Formula; Symmetry; Case; Theory; Remark; Result
tetragonal Ga₂Cu₄VSc; P4/mmm, tetragonal; -; DFT (PBEsol); not the ground state; formation energy -0.07 eV/atom
tetragonal Sn₄Ir₅Hf; P4/mmm, tetragonal; -; PET-OMat-S (machine-learned potential); -; "shear modulus (Hill average) 23.61 GPa; Young's modulus (Hill average) 67.65 GPa; elastic constant C11 213.3 GPa; elastic constant C12 127.5 GPa; elastic constant C13 144.5 GPa; elastic constant C33 255.1 GPa"
rhombohedral PdSrSb₂O₆; R3, rhombohedral; using the SrPdBi₂O₆ cell parameters; r2SCAN meta-GGA; -; "elastic constant C11 90.64 GPa; elastic constant C12 87.48 GPa; elastic constant C13 10.01 GPa; elastic constant C33 -7.69 GPa; elastic constant C44 6.26 GPa"
C4H5N3O5; P-1; -; rVV10; doubtful; electron effective mass 5.38 m_e
rhombohedral ordered Sc₀.₄In₀.₄Ga₀.₂N; R3m, rhombohedral; -; HSE06 hybrid DFT; -; calculated smallest direct gap 2.539 eV
trigonal ordered Pb₂ZnSe₂.₅Te₀.₅; P3m1, trigonal; -; HSE06 hybrid DFT; doubtful: it includes the strain energy of another functional's geometry; formation energy -0.51 eV/atom
Pd2CuGa; P4/mmm; -; r2SCAN meta-GGA; -; calculated band gap 0.00 eV
monoclinic ScLu₃Ge₄; Cm, monoclinic; (010) in-plane biaxial strain of +1%; HSE06 hybrid DFT; doubtful: the average over energy may be far from the value at the Fermi level itself, and can even change the other way; density of states within about 0.2 eV of the Fermi level 0.367 states/eV per atom